Crystal & Symmetry & Functional & Result \\
\hline
ScNi$_4$Zn & F$\bar{4}$3m, No. 216 & r²SCAN & C11 250 GPa; C12 128 GPa; C44 86.7 GPa \\
RbIrCl$_6$ & R$\bar{3}$m, No. 166 & r2SCAN+rVV10 & AFM ordering temperature (T$_N$) 96 K; molecular-field ordering temperature 133 K; Weiss temperature θ$_W$ -133 K; magnon band width 34 meV; largest spin-wave velocity 20 km s⁻¹; lowest magnon velocity 15 km s⁻¹ \\